First-principles data

H-covered Ru(0001) (1 ML, fcc sites), reaction Ru(EtCp)2 → Ru(EtCp)* + EtCp* (Ru(EtCp)2 = bis(ethylcyclopentadienyl)ruthenium), supercell area 1.01 nm², p_gas = 10 Pa by transition-state theory on optB88-vdW//r2SCAN+rVV10 (remark: r2SCAN+rVV10 missed its lab check on sticking probabilities; another reaction may be faster; crowded by its periodic images; the product can fall back, so it assumes a further step that takes 1 s; the saddle may be that of another motion; with estimated vibrations) → lg(r_net / s⁻¹) per site, competing pathways excluded, T = 150 °C -11.9, lg(r_net / s⁻¹) per site, competing pathways excluded, T = 250 °C -12.2, lg(r_net / s⁻¹) per site, competing pathways excluded, T = 350 °C -12.5, lg(r_net / s⁻¹) per site, competing pathways excluded, T = 450 °C -12.7
m-hafnium(IV) oxide, interstitial nitrogen atom, charge +1, atom: Hf with 7 O at 2.05 to 2.30 Å and 1 N at 2.45 Å, 2.4 Å from the defect by r²SCAN → ground-state Bader charge of Hf 2.66 e, shift in the QTAIM atomic charge of Hf from its value in the defect-free crystal 0.01 e
gaseous C6F12O⁻, doublet, anion of: perfluoro(2-methyl-3-pentanone) by ωB97X-D3(BJ) → vibrational zero-point energy 2.005 eV
c-elemental silicon, zirconium on a lattice site, under the most favourable growth conditions for the dopant, Δμ_Zr = -1.99 eV and Δμ_Si = 0 eV relative to the elemental phases by r2SCAN with HSE06 band edges (remark: not checked against measurements) → formation energy at the VBM for charge state +2 3.68 eV, formation energy at the VBM for charge state 0 3.94 eV, formation energy at the VBM for charge state -1 5.62 eV, formation energy at the VBM for charge state -2 7.01 eV, ΔH_f (E_F = E_VBM + E_g/2) 3.94 eV
amorphous phase of In-Ga-Zn-O with 3:1:2 cation stoichiometry, O atom (neighbours Zn at 1.95 Å (which has 5 O), In at 2.05 Å (5 O), In at 2.05 Å (5 O); 2.61 Å from the defect) at an O vacancy holding one H (charge +1; as H on metal; the missing O was bonded to 3 In; nearest metals In at 2.0 Å, In at 2.3 Å, In at 2.5 Å, Zn at 3.6 Å and In at 3.7 Å) by r²SCAN (remark: such values missed their lab check; a learned potential made the glass) → oxygen-17 quadrupolar coupling C_Q 4.24 MHz, electric field gradient asymmetry parameter 0.13
face-centered cubic elemental rhodium, migration of the Nb(Rh)–V(Rh) pair, path: the lowest for long-range travel by RPBE (remark: a rival form or path lies close; the same calculation in PBEsol missed its lab check) → minimum eigenvalue of ΔP_ij = P_ij(saddle) − ⟨P_ij(ground state)⟩, averaged over orientations, P being the elastic dipole tensor (positive for expansion) -1.5 eV, ΔP_2 (ΔP_1 ≤ ΔP_2 ≤ ΔP_3), principal values of the saddle-point elastic dipole minus the orientation-averaged ground-state dipole, positive = expansive 3.0 eV, largest principal value of the saddle-point elastic dipole tensor relative to the orientationally averaged ground-state dipole tensor (positive for lattice expansion) 12.7 eV
the gas-phase dissociative electron attachment e⁻ + AcOtBu → (CH3)3COCO⁻ + CH3, parent molecule: tert-butyl acetate by B2GP-PLYP-D3(BJ)//ωB97X-D3(BJ) (remark: not checked against measurements) → minimum energy thermochemically required for the reaction at 0 K 2.60 eV
CH3NCH2 adsorbate on a Mo/Si-terminated (110) slab of tetragonal MoSi2 by rev-vdW-DF2 → smallest bond length between C of the adsorbate and Si of the surface 1.94 Å, smallest bond length between C of the adsorbate and Mo of the surface 2.64 Å, smallest bond length between N of the adsorbate and Si of the surface 1.85 Å, smallest bond length between N of the adsorbate and Mo of the surface 2.34 Å, d_max(C-H) within the adsorbate 1.15 Å, d_C–N of the adsorbed species 1.47 Å
CH3OH adsorbed on Sc/Si-terminated ScSi(010) (axes c < a < b) by r2SCAN+rVV10//rev-vdW-DF2 (remark: the same calculation in rev-vdW-DF2 missed its lab check on binding energies; the program warned about an electronic state) → Gibbs adsorption energy within the harmonic approximation at 200 °C and 10 Pa 0.14 eV, Gibbs adsorption energy within the harmonic approximation at 300 °C and 10 Pa 0.37 eV, Gibbs adsorption energy within the harmonic approximation at 400 °C and 10 Pa 0.60 eV
gaseous CH2I2, name: diiodomethane by PBE0-D3(BJ)//ωB97X-D3(BJ) (remark: not checked against measurements) → adiabatic IP (cation undergoes rearrangement) 8.95 eV, vertical electron affinity 0.28 eV, AEA to a weakly bound anionic complex of fragments 1.17 eV
gas-phase reaction Sn(OEt)4 + H2S → Sn(OEt)3(SH) + EtOH by transition-state theory on PBE0-D3(BJ) (remark: not checked against measurements; the barrier from the reactants' complex may be much higher) → log10(k′/s⁻¹), with k′ the pseudo-first-order rate constant at 100 Pa co-reactant and 200 °C 2.5, log10(k′/s⁻¹), with k′ the pseudo-first-order rate constant at 100 Pa co-reactant and 300 °C 2.5, log10(k′/s⁻¹), with k′ the pseudo-first-order rate constant at 100 Pa co-reactant and 400 °C 2.4
isolated slab with 6 metal-atom layers built from bulk ferroelectric Pca21 Hf0.5Zr0.5O2 in the (100) orientation, polar axis along c, alternating Hf/Zr layers, 2 extra O per 26 Å² on each face, bound as peroxide by one-shot HSE06 on r2SCAN+rVV10 orbitals and geometries (remark: not checked against measurements) → surface energy γ (mean of both faces, relative to the crystal and free O2 at 0 K) 2.13 J m-2, E_rel w.r.t. monoclinic P21/c bulk and O2(g) at 0 K 630.8 meV per cation, E(parent bulk) − E(monoclinic P21/c bulk) 66.1 meV per cation, E_ads per O bound as peroxide (vs. bare film + O2, negative if favorable) 0.539 eV, ionisation potential shift relative to the clean slab (measured from the bulk valence band maximum, averaged over the two faces) 1.16 eV
cubic diamond (carbon), migration of the N(C)–V(C) pair, path: the lowest for long-range travel, charge 0 by HSE06 (remark: the same calculation in r2SCAN missed its lab check) → minimum eigenvalue of ΔP_ij = P_ij(saddle) − ⟨P_ij(ground state)⟩, averaged over orientations, P being the elastic dipole tensor (positive for expansion) -34.2 eV, ΔP_2 (ΔP_1 ≤ ΔP_2 ≤ ΔP_3), principal values of the saddle-point elastic dipole minus the orientation-averaged ground-state dipole, positive = expansive 2.6 eV, largest principal value of the saddle-point elastic dipole tensor relative to the orientationally averaged ground-state dipole tensor (positive for lattice expansion) 12.3 eV
P21/c monoclinic Hf0.5Zr0.5O2 with cation-site V (12.5%) and anion-site N (6.25%), fully relaxed Hf14Zr14V4O60N4 supercell, one special quasi-random structure by r2SCAN+rVV10 → density 7.513 g/cc, effective polar phonon wavenumber 344 cm^-1
α-aluminum(III) oxide in #167, phosphorus incorporated on the aluminum sublattice, total magnetic moment 0 μB for q = 0 and 1 μB for q = -1 by r²SCAN (remark: from an extrapolated curve; such values missed their lab check) → structural relaxation energy of the q = -1 state from the atomic positions of the q = 0 state 3.39 eV, S (q = -1, from the q = 0 geometry) 70
Ti on Pt's site in free-standing monolayer 1T-PtSe2 by HSE06 (remark: such sites, shapes and spins missed their lab check) → total magnetic moment (spin only) in charge state +1 1 μB, shortest Ti–Se bond length, charge state +1 2.44 Å, Bader charge on Ti (q = +1) 1.74 e, total magnetic moment (spin only) in charge state 0 0.0 μB, shortest Ti–Se bond length, charge state 0 2.48 Å, Bader charge on Ti (q = 0) 1.79 e
aqueous conversion of [In(NCS)(H2O)5]²⁺ (octahedral, singlet, ligand bound by 1 N) to [In(NCS)(H2O)6]²⁺ (pentagonal bipyramidal, singlet, ligand bound by 1 N), balanced by liquid water; ligand, in any protonation state: thiocyanate by r2SCAN-D4/SMD//B3LYP-D4 with no outer waters (remark: not checked against measurements) → change in standard Gibbs free energy at 25 °C 17.1 kJ/mol
titanium(III) nitride (TiN) in #225, isotropic in-plane tensile strain, (111) orientation, out-of-plane lattice spacing optimized by r²SCAN (remark: past the first instability in r2SCAN) → ε_⊥ at biaxial strain ε_∥ = 20% -16.6 %
freestanding 2H-WS2 (monolayer, 2% biaxial compressive strain) with one W interstitial inside the sheet by dielectric-dependent range-separated hybrid r2SCAN → ground-state charge for electron chemical potential at midgap 0.00 e, upper end of the range of stable charges 1 e, lowest thermodynamically stable charge state -1 e
gas-phase reaction MoOF4 + cyclo[NHSiH2NHSiH2] → MoO(cyclo[NSiH2NHSiH2])F3 + HF, second reactant: a molecular model of a silazane ring of two Si; surface modeled: silicon nitride by transition-state theory with Eckart tunneling on ωB97M-V//ωB97X-D3(BJ) (ωB97X-V for some structures) (remark: not checked against measurements; a structure keeps a stray imaginary mode) → log10 of the high-pressure-limit rate constant (cm³ molecule⁻¹ s⁻¹) at 100 °C -17.6, log10 of the high-pressure-limit rate constant (cm³ molecule⁻¹ s⁻¹) at 200 °C -17.0, log10 of the high-pressure-limit rate constant (cm³ molecule⁻¹ s⁻¹) at 300 °C -16.6, log10 of the high-pressure-limit rate constant (cm³ molecule⁻¹ s⁻¹) at 400 °C -16.3
amorphous InGaZnO4 with 6.9 OH per nm², tricarbonyl(trimethylenemethane)ruthenium adsorbed, 1.16 nm² cell by ωB97M-V//r2SCAN+rVV10 (remark: not checked against measurements; one patch of a glass that a learned potential made; the slab has a lower form) → adsorption energy for molecular (undissociated) adsorption, negative if favorable -0.80 eV
the gas-phase ion-pair formation e⁻ + TaF(NH2) → Ta(NH2)⁺ + F⁻ + e⁻ by B2GP-PLYP-D3(BJ)//ωB97X-D3(BJ) (remark: not checked against measurements; a ground state's spin is unsure; spin-contaminated) → minimum energy thermochemically required for the reaction at 0 K 10.07 eV
elementary step SiH2OH* + * → SiHOH* + H* on Mo(111) by harmonic transition-state theory on r2SCAN+rVV10//rev-vdW-DF2 (remark: the same calculation in rev-vdW-DF2 missed its lab check on barriers) → log10 of the rate constant of the forward reaction in s⁻¹ at 200 °C 11.0, log10 of the rate constant of the forward reaction in s⁻¹ at 300 °C 11.4, log10 of the rate constant of the forward reaction in s⁻¹ at 400 °C 11.6, log10(k_rev/s⁻¹) at 300 °C, per site at unit coverages 9.1
Si(OSiH3)3-H + H3PO4(aq) (Si–H cleavage, Si native oxide cluster model), explicit solvation by 3 further H2O, 1 mol dm⁻³ etchant, by an associative mechanism by r2SCAN-D4/SMD//B3LYP-D4 (remark: this method missed its lab check; in ωB97M-V/SMD it lies below a neighboring minimum, so is no barrier from that side) → Gibbs free energy difference ΔG at 25 °C of transition state 1 (Si-O formation accompanied by H transfer) with respect to the sum of the isolated reactants 55.7 kJ/mol
Al(CH3)2Cl2* + Rh(PF3)2* → Rh(CH3)(PF3)2* + Al(CH3)Cl2* step on the (110) surface of RhAl with mixed Al/Rh termination by rev-vdW-DF2 (remark: this method missed its lab check) → activation energy relative to the separately adsorbed reactants 1.48 eV
Si–N bond cleavage in Si(NH2)3-NHSi(CH3)3 (a cluster model of SiCN) by F⁻ in aqueous solution, explicit solvation by 3 further H2O, 1 mol dm⁻³ etchant, by an associative mechanism by ωB97M-V/C-PCM//B3LYP-D4 (remark: this method missed its lab check) → ΔG_RC relative to isolated reactants (T = 25 °C) 36.1 kJ/mol, ΔG‡(TS1) vs. separated reactants (Si–F formation, 25 °C) 75.7 kJ/mol, free-energy difference at 25 °C (first intermediate, an adduct, minus separated reactants) 57.6 kJ/mol, G(TS2) − G(separated reactants) for H transfer at 25 °C 89.1 kJ/mol, ΔG of the second intermediate vs. separated reactants (adduct, 25 °C) 78.2 kJ/mol, Gibbs energy ΔG of the Si–N bond-breaking transition state TS3 at 25 °C referenced to infinitely separated reactants 96.6 kJ/mol
H⁻ production by DEA to gas-phase FSO3H with OSFO2 as the neutral fragment, parent molecule: fluorosulfonic acid by B2GP-PLYP-D3(BJ)//ωB97X-D3(BJ) (remark: not checked against measurements) → minimum energy thermochemically required for the reaction at 0 K 4.13 eV
cubic indium monophosphide in #216, indium vacancy, charge -2, spin 1/2, about C3v symmetry, nucleus: P with 3 In at 2.56 Å, with the most spin by DD-PBE0 on HSE06 geometries (remark: the isotropic part lacks core polarization) → isotropic ³¹P hyperfine coupling constant 258 MHz, dipolar ³¹P hyperfine coupling T (A∥ = A_iso + 2T) 218 MHz
4H-SiC(0001) slab whose top-layer Si atoms are each capped with a single H, etch step (*C)3SiH + CF3(g) → (*C)3Si• + CHF3(g) (CF3• taking H), cell area 0.98 nm² by RPBE//r2SCAN+rVV10 (remark: r2SCAN+rVV10 missed its lab check on barriers; on the hexagonally stacked one of this polytype's two terraces; semilocal DFT tends to lower or remove radicals' barriers) → activation energy E_a with respect to the adsorbed reactant state 0.12 eV, relative TS energy (separated reactants = 0) 0.21 eV, reverse barrier from the adsorbed products 0.99 eV, overall activation barrier including desorption (largest uphill energy difference from any state to a later one) 0.21 eV
gas-phase reaction GeMe3(iBu) → GeHMe3 + Me2C=CH2 by ωB97M-V//PBE0-D3(BJ) (remark: not checked against measurements) → one-step enthalpic barrier at 298 K 355.8 kJ/mol, one-step activation free energy at 298 K and 1 bar 358 kJ/mol, one-step activation free energy at 500 K and 1 bar 360 kJ/mol, one-step activation free energy at 700 K and 1 bar 360 kJ/mol
aqueous Ge(GeH3)(OH)2-H + HF2⁻ reaction (Ge–H scission in a cluster model of Ge), explicit solvation by 3 further H2O, 1 mol dm⁻³ etchant, by an associative mechanism by ωB97M-V/SMD//B3LYP-D4 (remark: this method missed its lab check) → electronic energy of the pre-reaction complex with respect to the separated reactants -45.3 kJ/mol, electronic energy ΔE of the first TS (formation of the germanium-fluorine bond) with the isolated reactants as zero -15.6 kJ/mol, electronic energy of the adduct intermediate relative to the separated reactants -27.3 kJ/mol, electronic energy of TS2 (Ge–H bond cleavage and H transfer) relative to separated reactants 56.1 kJ/mol, electronic energy of the product complex relative to the isolated reactants -50.5 kJ/mol
non-crystalline In2O3, O atom (bonded to 4 In; 3.29 Å from the defect) at an O vacancy (charge 0; the missing O was bonded to 3 In; nearest metals In at 1.5 Å, In at 2.0 Å, In at 2.3 Å, In at 3.4 Å and In at 3.6 Å) by r²SCAN (remark: such values missed their lab check; a learned potential made the glass; it may ionize in a larger cell) → oxygen-17 quadrupolar coupling C_Q 1.09 MHz, electric field gradient asymmetry parameter 0.58